Calculated properties

With an optimally tuned hybrid (PBE-based), we obtain for Ag2InGaTe4 [#82] a tuned short-range Fock exchange fraction α of 30.6 % and a spread Ω of the Wannier function used in the optimal tuning of 3.18 Å².